theta-Al2O3, hydrogen at an interstitial site, charge -1, Cs symmetry by HSE06 at r2SCAN's lattice => average H–Al bond length over 2 bonds to the defect H 1.619 Å